GGA-PBE predicts that the (112̄0) surface plane of IrRu [No. 187] (d_slab = 5.4 Å) has a work function Φ of 4.78 eV.

optB88-vdW predicts that a two-dimensional crystal of ReW₂S₆ [No. 8] (1 ML) has a work function Φ of 3.97 eV.